Calculated properties

crystal  symmetry  theory  volume [Å3/atom]
Pb2SrO2Cl2  C2/m  HSE06+D3  23.2